First-principles data

| crystal | space group | system | theory | remark | ⁹¹Zr nuclear quadrupole coupling constant (NQCC) [MHz] | atomic spin population (Voronoi partitioning) [electrons] |
|---|---|---|---|---|---|---|
| ordered Hf₀.₅Zr₀.₅O₂ | No. 7 | Ga_Hf, polar orthorhombic phase, Hf and Zr in alternate (001) planes, charge -2, spin 1/2, about C1 symmetry, nucleus: Zr with 7 O at 2.01 to 2.29 Å, 3.46 Å from the atom with the most spin | DD-PBE0 on HSE06 geometries | this charge is never the stable one | -24.2 | 0.006 |
| baddeleyite (ZrO₂) | - | V_Zr, charge -3, spin 1/2, about C1 symmetry, nucleus: Zr with 7 O at 1.92 to 2.32 Å, 2.12 Å from the atom with the most spin | PBEsol on HSE06 geometries | this charge is never the stable one | -31.4 | -0.011 |